r2SCAN+rVV10 gives the (001) surface of HgBeTe2 (space group I-42d) a surface energy of 0.49 J/m2.
r2SCAN gives the (10-2) surface plane of BaHf6N9 (barium hafnium nitride) (space group P2/m) (remark: perhaps lowered by a distortion) a surface energy of 1.03 J/m2.
r2SCAN gives the (10-10) surface plane of intermetallic ReCo (space group P-6m2) a surface energy of 2.89 J/m2.
r2SCAN+rVV10 predicts that the (141) surface plane of CrAlSb2 (chromium aluminum antimonide) (space group Imm2) has a surface energy of 0.84 J/m2.
r2SCAN gives the (100) surface plane of (NH4)6Rb3TlMg9RuF30 (space group P1) a surface energy of 0.50 J/m2.
r2SCAN gives the (01-15) surface plane of intermetallic La2Ir5Ga2 (space group R-3m) a surface energy of 1.66 J/m2.
r2SCAN+rVV10 gives the (211) surface plane of La3SbTe3 (space group P213) a surface energy of 0.80 J/m2.
r2SCAN predicts that the (110) surface plane of TlGa8Al7As16 (thallium gallium aluminum arsenide) (space group I-42m) has a surface energy of 0.72 J/m2.
r2SCAN gives the (30-1) surface plane of Ba3Al12S20 (barium aluminum sulfide) (space group P21) a surface energy of 0.64 J/m2.
r2SCAN gives the (001) surface plane of intermetallic Sc2Mg2Pt3 (space group I4/mmm) a surface energy of 0.82 J/m2.
r2SCAN predicts that the (110) surface plane of intermetallic Fe4CoAl (space group P4/mmm) has a surface energy of 2.25 J/m2.
r2SCAN predicts that the (010) surface plane of Cu2MgSiSe3S (space group Cm) has a surface energy of 0.60 J/m2.
r2SCAN predicts that the (100) surface plane of Heusler Fe2MnSi has a surface energy of 2.23 J/m2.
r2SCAN+rVV10 predicts that the (141) surface plane of Ca2Sc2O5 (calcium scandium oxide) (space group Pnma) has a surface energy of 1.51 J/m2.
r2SCAN predicts that the (210) surface plane of K2BeH4 (potassium beryllium hydride) (space group Pnma) has a surface energy of 0.31 J/m2.
r2SCAN gives the (01-18) surface plane of Sc3Ni7B2 (scandium nickel boride) (space group R-3m) (no spin) a surface energy of 2.16 J/m2.